First-principles data

potassium thallium chloride (K2TlCl3) (space group Immm), +1.5% biaxial strain in the (100) plane, other dimensions held | HSE06 | theoretical E_gap 4.93 eV
yttrium copper manganese germanide (YCuMnGe2) (space group I-4m2) | HSE06 | theoretical E_gap 0.00 eV
tin lead silicide (Sn2PbSi) (space group P3m1), at 1.5 GPa | r2SCAN | theoretical E_gap 0.00 eV
vanadium cobalt silicide (VCoSi) (space group F-43m) | DD-RSH-CAM | theoretical E_gap 1.31 eV
zinc-blende SiGe (space group F-43m), -1% biaxial strain in the (110) plane | HSE06 | theoretical E_gap 0.99 eV [experimental value: Si0.5Ge0.5 (alloy, amorphous): optical gap 1.43 eV (film, hydrogenated a-Si,Ge:H, about 50 at.% Ge, magnetron sputtered, Tauc plot)]
NiAs-type scandium monotelluride, -2% biaxial strain in the (11-20) plane | HISS | theoretical E_gap 0.00 eV
Au2P2SeS3 (space group Cm) | MS-B86bl | theoretical E_gap 0.38 eV
strontium cadmium copper oxide (SrCdCu4O6) (space group Pmm2) | PBEsol+DMFT | theoretical E_gap 1.62 eV